Within PET-MAD-S 1.6 (machine-learned potential), orthorhombic Mg₅SeS₂Te₂ (Imm2) is found to have a Voigt–Reuss–Hill shear modulus of 17.58 GPa, a Hill-averaged Young's modulus of 46.69 GPa, a maximum phonon frequency at Γ (simulation cell) of 365.2 cm⁻¹, a mixing energy relative to Mg₅Se₃Te₂ and Mg₅S₃Te₂ in the Imm2 structure of 0.858 meV per atom, a Poisson's ratio (Voigt–Reuss–Hill average) of 0.328 and a longitudinal wave velocity of the polycrystalline aggregate of 4.670 km s⁻¹.